Simulation summary

Task: estimate the PBEsol, with independent particles result for Hf2TiPt3Zn3 (Cmcm) (gap: HSE06).
Answer: film thickness required to reach an optical density of 3 at 193 nm 45 nm, 193 nm refractive index (RI) of the film 1.75 and imaginary refractive index k of the film at 193 nm 2.36

Q: What does DD-r2SCANH with spin-orbit coupling give for Zn2SiS2 (Imm2)?
A: The calculated E_g is 2.63 eV.

Task: estimate the r2SCAN+rVV10 result for Ti3Ru3AsP2 (#174).
Answer: compression modulus 227 GPa

Q: What does DFT (r2SCAN) give for Ti4Be5Si3 (Pmn21)?
A: The E_f is -0.51 eV/atom.